Calculated properties

We ran HSE06 on r2SCAN+rVV10 geometries on polar orthorhombic (space group No. 29) ZrO2 co-substituted with La (3.12% of cation sites) and Ga (3.12% of cation sites) plus compensating O-site vacancies (1.56% of O sites) (stress-free, one SQS (Zr30LaGaO63), homogeneous switching, polar layers become spacers and spacers become polar) (remark: not checked against measurements) and found that its energy barrier for polarization reversal is 27.0 meV per formula unit.
When a Ga atom (neighbours O at 1.90, 1.93, 1.99, 2.04, 2.07 and 2.20 Å; nearest metal Ga at 2.80 Å) in amorphous Ga2O3 (quenched, defect-free, sample ID 4) is calculated with r2SCAN ΔSCF (remark: not checked against measurements; a learned potential made the glass), the Ga 2p core-level shift (CLS) from the mean Ga binding energy in the pristine film is -0.10 eV.
When a surface O atom (bonded to Zn, and to W of the adsorbate; 0.3 Å below the adsorbate-free surface's top heavy atom) beside intact adsorbed WF6 on amorphous InGaZnO4 with 6.9 OH per nm² (coverage 0.86 per nm²) is calculated with r2SCAN+rVV10 (remark: one small patch, and a learned potential made the glass; the surface is metastable, as it has a lower form; a bond of the surface opens), the O–Zn bond length is 2.00 angstrom and the length of the O-W bond to the adsorbed species is 1.78 angstrom.
When the reactant complex of the gas-phase ligand exchange SiCl4 + Al(C2H5)3 → SiCl3CH2CH3 + Al(C2H5)2Cl (singlet) is calculated with ωB97X-D3(BJ), the Si-Cl internuclear distance for the bond broken in going from reactants to products is 2.04 angstrom, the bond order (Mayer) of the Si–Cl bond broken on going from reactants to products is 1.13, the Al-C internuclear distance for the bond broken in going from reactants to products is 1.97 angstrom, the bond order (Mayer) of the Al–C bond broken on going from reactants to products is 1.05, the Si-C bond distance (bond that forms during the reaction) is 3.93 angstrom and the Si–C Mayer BO (bond made in the reaction) is 0.00.
When Si-H bond cleavage in Si(GeH3)(SiH3)(OH)-H (SiGe cluster model) by aqueous OH⁻ (3 extra explicit H2O, [etchant] = 1 M, associative pathway) is calculated with PBE0-D3(BJ)/SMD//B3LYP-D4 (remark: this method missed its lab check), the effective activation Gibbs energy at 25 °C (maximum rise above the lowest preceding minimum, reactants included) is 53.5 kJ mol⁻¹ and the decadic logarithm of the Eyring–Polanyi rate per bond in s⁻¹ at 25 °C with etchant at 1 mol dm⁻³ is 3.4.
When hydrogen interstitial close to the amorphous Al2O3/amorphous InGa3Zn2O8 interface (0.6 Å inside a-Al2O3 from interface 1, O coordination number 1 (q = +1) and 2 (q = -1)) is calculated with TASK (remark: one site in one model; one charge is only metastable; the H stays a proton, with its electrons on the stack's own atoms; the same calculation in HSE06 missed its lab check), the +1/0 CTL referenced to the VBM of amorphous InGa3Zn2O8 is 4.39 eV and the +1/-1 CTL referenced to the VBM of amorphous InGa3Zn2O8 is 2.86 eV.
When the process SiFClBr2(g) + e⁻ → SiClBr2(g) + F⁺(g) + 2e⁻ is calculated with ωB97M-V//ωB97X-D3(BJ) (remark: not checked against measurements), the thermochemical threshold at 0 K is 23.92 eV.
When the gas-phase ion-pair dissociation e⁻ + CHF=CH → CHFC⁺ + H⁻ + e⁻ (parent molecule: 2-fluorovinyl radical) is calculated with r2SCAN-D4//ωB97X-D3(BJ) (remark: not checked against measurements), the thermochemical threshold at 0 K is 14.46 eV.
When gaseous Fe(PF3)2⁺ (quartet, cation of: bis(trifluorophosphine)iron) is calculated with ωB97X-D3(BJ), the distance from the iron centre to a ligand phosphorus atom is 2.302 angstrom and the θ_P-Fe-P is 180 °.
We ran r2SCAN+rVV10 on GeCl4 adsorbed on Si(100)-(2×1) with two Cl per dimer, one on each dimer atom (surface cell area 1.18 nm²) (remark: not checked against measurements) and found that its molecular adsorption energy, E(surface + molecule) − E(surface) − E(molecule) is -0.30 eV.
When a 0°-aligned SnSe2-on-HfSe2 heterobilayer with AbC-BcA stacking order (stacking listed bottom to top, anions in uppercase, layers strained to a common in-plane lattice constant) is calculated with rev-vdW-DF2 with spin-orbit coupling (remark: not checked against measurements), the theoretical energy gap is 0.24 eV.
We ran transition-state theory on rev-vdW-DF2//r2SCAN+rVV10 on Mo(CO)6 adsorbed on a full inhibitor layer of bis(dimethylamino)dimethylsilane (bound by SiMe2(NMe2)2 → SiC4H12N* + C2H6N*; 1.3 per nm²), less one molecule per cell, on bare W(110) (1.48 nm² cell, gas at 10 Pa) (remark: not checked against measurements; the adsorbed molecule has taken so much charge that it has all but reacted; with estimated vibrations) and found that its base-10 logarithm of the equilibrium fractional coverage of the intact adsorbate at 250 °C, without reactions is 0.0.
We ran DFT-r2SCAN on Se on C's site in 4H-SiC in P63mc (on the hexagonal site of C, net spin 0 μB at charge +2 and 1 μB at charge +1) (remark: this method missed its lab check) and found that its (+/2+) level relative to the valence band maximum is 2.01 eV and its (+/2+) level's depth below the conduction band minimum is 0.60 eV.
When the second intermediate in the aqueous cleavage of the Si-C bond of SiF3-CH3 (a cluster model of a low-k organosilicate) by HF2⁻ (6 further explicit waters, etchant at 1 mol/L, associative path; at this point: adduct) is calculated with B3LYP-D4/C-PCM, the d(Si–C) for the bond to the leaving group is 1.909 angstrom.
We ran r2SCAN-D4//ωB97X-D3(BJ) on gaseous GeF2Cl2 (name: dichlorodifluorogermane) (remark: this method's mean absolute error is over its lab check's limit) and found that its IE_v is 12.15 eV.
We ran DFT-HSE06 on a Fe–H defect pair (Fe_Ga–H_i) in wurtzite gallium(III) nitride (charge +1, spin 5/2, about C3v symmetry, nucleus: N with 1 H at 1.01 Å and 3 Ga at 1.95 Å, 3.06 Å from the atom with the most spin) and found that its atomic p spin population ρ_p (PAW sphere) is 0.020 electrons.